Formula; Case; Method; Remark; Result
gaseous Fe(CO)4(PH3); name: tetracarbonyl(phosphine)iron; binary-encounter-Bethe (BEB) theory on G0W0 levels//ωB97X-D3(BJ); not checked against measurements; "maximum of the total ionization cross section σ_ion(E) for electron collisions 20.5 Å²; peak position of the electron-impact ionization cross section 91 eV"
gaseous LuOF; name: fluorooxolutetium; binary-encounter-Bethe (BEB) theory on G0W0 levels//ωB97X-D3(BJ); not checked against measurements; "maximum of the total ionization cross section σ_ion(E) for electron collisions 8.28 Å²; peak position of the electron-impact ionization cross section 102 eV"
gaseous NbF; name: niobium monofluoride; binary-encounter-Bethe (BEB) theory on G0W0 levels//ωB97X-D3(BJ); not checked against measurements; "maximum of the total ionization cross section σ_ion(E) for electron collisions 7.76 Å²; peak position of the electron-impact ionization cross section 68 eV"
gaseous InHEt2; name: diethylhydridoindium; binary-encounter-Bethe (BEB) theory on G0W0 levels//ωB97X-D3(BJ); this method missed its lab check; maximum of the total ionization cross section σ_ion(E) for electron collisions 17.6 Å²
gaseous SiF(NCO); name: fluoro(isocyanato)silicon; binary-encounter-Bethe (BEB) theory on G0W0 levels//ωB97X-D3(BJ); this method missed its lab check; maximum of the total ionization cross section σ_ion(E) for electron collisions 8.50 Å²
gaseous Nb(SH)4; name: tetrakis(sulfanyl)niobium; binary-encounter-Bethe (BEB) theory on G0W0 levels//ωB97X-D3(BJ); not checked against measurements; "maximum of the total ionization cross section σ_ion(E) for electron collisions 22.7 Å²; peak position of the electron-impact ionization cross section 60 eV"
gaseous Mo(NMe2)2; name: bis(dimethylamido)molybdenum; binary-encounter-Bethe (BEB) theory on G0W0 levels//ωB97X-D3(BJ); not checked against measurements; "maximum of the total ionization cross section σ_ion(E) for electron collisions 24.8 Å²; peak position of the electron-impact ionization cross section 70 eV"
gaseous MoClBr4; name: tetrabromochloromolybdenum; binary-encounter-Bethe (BEB) theory on G0W0 levels//ωB97X-D3(BJ); not checked against measurements; "maximum of the total ionization cross section σ_ion(E) for electron collisions 25.9 Å²; peak position of the electron-impact ionization cross section 62 eV"
gaseous Se(SH)2; name: bis(sulfanyl)selenium; binary-encounter-Bethe (BEB) theory on Hartree-Fock orbitals with an ωB97M-V threshold; this method missed its lab check; maximum of the total ionization cross section σ_ion(E) for electron collisions 12.1 Å²
gaseous SeMeCl; name: chloro(methyl)selenium; binary-encounter-Bethe (BEB) theory on G0W0 levels//ωB97X-D3(BJ); this method missed its lab check; maximum of the total ionization cross section σ_ion(E) for electron collisions 11.2 Å²
gaseous GaBrI; name: bromoiodogallium; binary-encounter-Bethe (BEB) theory on G0W0 levels//ωB97X-D3(BJ); this method missed its lab check; maximum of the total ionization cross section σ_ion(E) for electron collisions 13.1 Å²
gaseous WCl5(NiPr2); name: pentachloro(diisopropylamido)tungsten; binary-encounter-Bethe (BEB) theory on G0W0 levels//ωB97X-D3(BJ); not checked against measurements; "maximum of the total ionization cross section σ_ion(E) for electron collisions 42.2 Å²; peak position of the electron-impact ionization cross section 70 eV"
gaseous StBu; name: tert-butanethiyl radical; binary-encounter-Bethe (BEB) theory on G0W0 levels//ωB97X-D3(BJ); this method missed its lab check; maximum of the total ionization cross section σ_ion(E) for electron collisions 15.6 Å²
gaseous AsMe2(iPr); name: isopropyldimethylarsine; binary-encounter-Bethe (BEB) theory on Hartree-Fock orbitals with an ωB97M-V threshold; this method missed its lab check; maximum of the total ionization cross section σ_ion(E) for electron collisions 18.0 Å²
gaseous La(NH2)2; name: diamidolanthanum; binary-encounter-Bethe (BEB) theory on G0W0 levels//ωB97X-D3(BJ); not checked against measurements; "maximum of the total ionization cross section σ_ion(E) for electron collisions 13.5 Å²; peak position of the electron-impact ionization cross section 60 eV"
gaseous GeOCl; name: chlorooxogermanium; binary-encounter-Bethe (BEB) theory on G0W0 levels//ωB97X-D3(BJ); this method missed its lab check; maximum of the total ionization cross section σ_ion(E) for electron collisions 8.17 Å²
gaseous BMe3(NHMe2); name: (dimethylamine)trimethylboron; binary-encounter-Bethe (BEB) theory on Hartree-Fock orbitals with an ωB97M-V threshold; this method missed its lab check; maximum of the total ionization cross section σ_ion(E) for electron collisions 19.5 Å²
gaseous GaF3(NHMe2); name: (dimethylamine)trifluorogallium; binary-encounter-Bethe (BEB) theory on G0W0 levels//ωB97X-D3(BJ); this method missed its lab check; maximum of the total ionization cross section σ_ion(E) for electron collisions 14.0 Å²
gaseous GeH2Et2; name: diethylgermane; binary-encounter-Bethe (BEB) theory on Hartree-Fock orbitals with an ωB97M-V threshold; this method missed its lab check; maximum of the total ionization cross section σ_ion(E) for electron collisions 15.2 Å²
gaseous ScMe3; name: trimethylscandium; binary-encounter-Bethe (BEB) theory on G0W0 levels//ωB97X-D3(BJ); not checked against measurements; "maximum of the total ionization cross section σ_ion(E) for electron collisions 14.9 Å²; peak position of the electron-impact ionization cross section 68 eV"
gaseous POI; name: iodooxophosphorus; binary-encounter-Bethe (BEB) theory on G0W0 levels//ωB97X-D3(BJ); this method missed its lab check; maximum of the total ionization cross section σ_ion(E) for electron collisions 9.90 Å²
gaseous InMe2(SiMe3); name: dimethyl(trimethylsilyl)indium; binary-encounter-Bethe (BEB) theory on Hartree-Fock orbitals with an ωB97M-V threshold; this method missed its lab check; maximum of the total ionization cross section σ_ion(E) for electron collisions 22.5 Å²
gaseous InCl(OEt); name: chloro(ethoxo)indium; binary-encounter-Bethe (BEB) theory on G0W0 levels//ωB97X-D3(BJ); this method missed its lab check; maximum of the total ionization cross section σ_ion(E) for electron collisions 15.5 Å²
gaseous Hf(OH)2; name: dihydroxohafnium; binary-encounter-Bethe (BEB) theory on G0W0 levels//ωB97X-D3(BJ); not checked against measurements; "maximum of the total ionization cross section σ_ion(E) for electron collisions 9.87 Å²; peak position of the electron-impact ionization cross section 68 eV"